First-principles data

We ran ωB97M-V/SMD//B3LYP-D4 on the breaking of the Zr-O bond in a cluster model of ZrO2, Zr(OH)3-OZr(OH)3, on reaction with HF in the aqueous phase (with 1 additional explicit H₂O, etchant 1 mol/L, path beginning with the incoming ligand binding to the metal) (remark: this method missed its lab check; no saddle was found, so a constrained structure stands in for it; includes the metal's uptake of water; the metal may hold too few waters; forms with a further bridge, which can be much lower, were left out) and found that its Gibbs energy of the third transition state relative to the separated reactants (Zr-O breaks, 25 °C) is -22.1 kJ/mol.
When gaseous Pt(PF3)4 (10 Pa mixed with 100 Pa of N2) is calculated with unimolecular rate theory on ωB97M(2)//PBE0-D3(BJ) (remark: the same calculation in ωB97M-V missed its lab check on main-group rates), the log10 of an upper bound on the total one-step unimolecular decomposition rate in s⁻¹ (100 °C) is 3.2.
When a surface C atom (bonded to H and 3 Si; 0.1 Å below the adsorbate-free surface's top heavy atom) beside reacted acetic acid (split into C2H3O2 (on C and Si) and H (on C)) on clean (11-20) surface of the 4H polytype of SiC (surface concentration Γ = 0.93 nm⁻²) is calculated with PBEsol ΔSCF on r2SCAN+rVV10 geometries (remark: other products may be lower), the core-level C 1s binding energy (from the vacuum level of the adsorbate-free surface, calibrated to one measured line) is 288.38 eV and the core-level C 1s binding-energy shift (relative to the substrate's own line) is 0.28 eV.
When the band of the C-H stretch of CH3 bonded to C (the lower in wavenumber of 2 such; one mode per cell) at the reacting site after the step ZnEt2 → ZnEt* + Et* on bare Mo(110) surface (1.1 nm² supercell) is calculated with rev-vdW-DF2 (remark: the product may have lower forms), the mean length of the stretching bonds is 1.165 Å.
When vacancy-assisted Hf migration in Ti2AlN [No. 194] (substituting for Al, as a complex with a vacant Al site) is calculated with RPBE on r2SCAN geometries (remark: not checked against measurements; an upper bound; activation energies built on it missed their lab check), the migration barrier (within the (001) plane) is 0.77 eV and the top of the highest hop in which the guest moves (above the lowest guest-vacancy pair) is 0.54 eV.
We ran rev-vdW-DF2 on CHCC* → CCC* + H* on η2-CuAl(001) (Al/Cu-terminated, axis convention b < c < a) (remark: not checked against measurements) and found that its reaction energy (each species adsorbed separately) is 1.41 eV.
We ran PBE0-D3(BJ)/SMD//B3LYP-D4 on the aqueous cleavage of the Ti-O bond of Ti(OH)3-OTi(OH)3 (a cluster model of TiO2) by acid hydrolysis with H3O⁺ (6 further explicit waters, etchant at 1 mol/L, hydrolysis) (remark: this method missed its lab check; the change with temperature is unreliable; the metal has fewer neighbors than in many solids, so may react far more easily than its film; the metal may hold too few waters; ωB97M-V's barriers on metals are below measured ones; forms with a further bridge, which can be much lower, were left out) and found that its log10 of the Eyring rate per bond in s⁻¹ (80 °C, 1 mol/L of etchant) is 5.4 and its log10 of the Eyring rate per bond in s⁻¹ (160 °C, 1 mol/L of etchant) is 5.1.
When Mg on Hf's site next to Ta on Hf's site in monoclinic HfO2 [P21/c] (charge -2, spin 1/2, about C1 symmetry, nucleus: O with 3 Hf at 2.11 to 2.26 Å and 1 Ta at 2.21 Å, 2.21 Å from the atom with the most spin) is calculated with r2SCAN on HSE06 geometries, the net spin on the atom (in its Voronoi cell) is 0.042 electrons.
When Si on Hf's site (charge 0; 1.9 Å into the amorphous HfO2 from the SiO2/HfO2 interface nearest the channel's lower face; nearest its centre are Si at 0.0 Å, O at 1.6 Å and O at 1.6 Å) in a stack of HfO2/SiO2 bilayer on (001) silicon is calculated with PBEsol on HSE06 geometries (remark: atoms' shifts narrowly missed their lab check; one small model of the interface; includes a wider rearrangement of the stack), the initial-state O 1s binding-energy shift caused by the defect (one atom 3.2 Å from the defect's centre) is -0.12 eV, the initial-state O 1s binding-energy shift caused by the defect (one atom 3.3 Å from the defect's centre) is -0.93 eV, the initial-state O 1s binding-energy shift caused by the defect (one atom 3.4 Å from the defect's centre, the lower in value of 2 sorts there) is 0.10 eV, the initial-state O 1s binding-energy shift caused by the defect (one atom 3.4 Å from the defect's centre, the higher in value of 2 sorts there) is 0.24 eV, the initial-state Hf 4f binding-energy shift caused by the defect (one atom 3.5 Å from the defect's centre) is 0.11 eV and the initial-state Hf 4f binding-energy shift caused by the defect (one atom 3.6 Å from the defect's centre) is 0.09 eV.
When Cl-adsorbed Si(111) (θ = 2.6 Cl/nm², clean starting surface: 2×2 with adatoms and rest atoms) (surface unit cell of 1.53 nm²) is calculated with rev-vdW-DF2//r2SCAN+rVV10 (remark: a rebuilt layer, which a real surface needn't reach; r2SCAN+rVV10 missed its lab check on level shifts), the shift of the vacuum level from the unmodified surface (against the potential deep in the slab) is 0.34 eV.
When the F⁻-mediated oxidation of the Si-Si linkage of cluster SiH2(OH)-SiH3 (silicon model) by H2O2 in H2O (3 additional explicit water molecules, 1 M preassociated etchant, stepwise oxidation) is calculated with ωB97M-V/SMD//B3LYP-D4 (remark: this method missed its lab check), the Gibbs energy of the reactant complex relative to the separated reactants (25 °C) is 11.9 kJ/mol, the Gibbs energy of the first intermediate relative to the separated reactants (adduct, 25 °C) is 40.2 kJ/mol, the Gibbs energy of the second transition state relative to the separated reactants (2 H transfers, 25 °C) is 49.6 kJ/mol, the Gibbs energy of the second intermediate relative to the separated reactants (adduct, 25 °C) is 36.4 kJ/mol, the Gibbs energy of the third transition state relative to the separated reactants (Si-O forms, Si-Si breaks, O-O breaks and H transfer, 25 °C) is 62.0 kJ/mol and the Gibbs energy of the product complex relative to the separated reactants (25 °C) is -523.0 kJ/mol.
We ran r2SCAN on HSE06 geometries on interstitial Au in wurtzite GaN [P63mc] (charge 0, spin 1/2, about C1 symmetry, nucleus: Ga with 4 N at 1.93 to 1.96 Å, 3.46 Å from the atom with the most spin) and found that its quadrupole coupling eQVzz/h of ⁶⁹Ga is 8.47 MHz and its net spin on the atom (in its Voronoi cell) is 0.011 electrons.
We ran DFT (LDA) on Ti-doped m-HfO2 (P21/c), 12.5 cat% Ti (coherent with the (111) plane of the polar phase at +2% biaxial strain, in its own most stable orientation, one SQS supercell (Hf28Ti4O64)) (remark: not checked against measurements) and found that its energy relative to the polar Pca21 film is -22.6 meV per formula unit.
When gaseous As(iPr)3⁺ (doublet, cation of: triisopropylarsine) is calculated with ωB97X-D3(BJ), the As-C distance (center to ligand) is 1.947 Å, the smallest C-As-C angle is 111 degrees and the largest C-As-C angle is 113 degrees.
When the H2C2O4-mediated scission of the Ti–O bond of the TiO2 cluster model Ti(OH)3-OTi(OH)3 in water (extra explicit waters: 3, etchant: 1 M, path: new group binds to the metal first) is calculated with PBE0-D3(BJ)/SMD//B3LYP-D4 (remark: this method missed its lab check; includes the metal's uptake of water; the metal may hold too few waters; forms with a further bridge, which can be much lower, were left out), the Gibbs energy of the reactant complex relative to the separated reactants (25 °C) is -10.0 kJ/mol, the Gibbs energy of the first transition state relative to the separated reactants (Ti-O forms, 25 °C) is 4.9 kJ/mol, the Gibbs energy of the first intermediate relative to the separated reactants (with the bond whole and a new group other than water on the metal, 25 °C) is -20.2 kJ/mol, the Gibbs energy of the second intermediate relative to the separated reactants (with the bond whole and a new group other than water on the metal, 25 °C) is -62.8 kJ/mol, the Gibbs energy of the third transition state relative to the separated reactants (Ti-O breaks, 25 °C) is -5.7 kJ/mol and the Gibbs energy of the product complex relative to the separated reactants (25 °C) is -39.9 kJ/mol.
When Pd_Li in ferroelectric lithium niobate is calculated with DFT-r2SCAN, the distance from the Pd atom to its nearest neighbour, O (charge +3) is 1.99 Å, the displacement of the Pd atom from the lattice site (charge +3) is 0.21 Å, the distance from the Pd atom to its nearest neighbour, O (charge +1) is 2.16 Å, the displacement of the Pd atom from the lattice site (charge +1) is 0.09 Å, the distance from the Pd atom to its nearest neighbour, O (charge -1) is 2.13 Å and the displacement of the Pd atom from the lattice site (charge -1) is 1.05 Å.